DFT results

| formula | method | remark | log10 of an upper bound on the rate constant in s⁻¹ (300 °C, in 100 Pa of N2) |
|---|---|---|---|
| gas-phase reaction CH3CH(CH3)NHCCH → CH3CHCH3 + CHCNH | a collision-limit estimate on ωB97M-V//PBE0-D3(BJ) with Lindemann falloff | not checked against measurements | -6.0 |
| the gas-phase reaction NbCp(CO)4 → Nb(CO)4 + Cp | a collision-limit estimate on PBE0-D3(BJ) with Lindemann falloff | not checked against measurements | -19.4 |
| gas-phase reaction Al(C2H5)I2 → AlI2 + C2H5 | a collision-limit estimate on ωB97M(2)//PBE0-D3(BJ) with Lindemann falloff | not checked against measurements | -9.6 |
| the gas-phase reaction SiF3CH3 → CH3 + SiF3 | a collision-limit estimate on ωB97M(2)//PBE0-D3(BJ) with Lindemann falloff | not checked against measurements | -20.8 |